{"compound": "O vacancy with 2 added H atoms near the amorphous HfO2/amorphous SiO2 interface", "system": "d_int = 2.7 Å (in a-HfO2, from interface #1)", "method": "HSE06", "remark": "one site in one model; includes a wider rearrangement of the stack; a lower structure may be missing; the passivant doesn't stay bonded at the defect; not checked against measurements", "binding energy (positive if bound) relative to 2 separate atoms of interstitial H 3.8 Å into the amorphous HfO2 (Fermi level at the VBM of amorphous HfO2) [eV]": -1.60}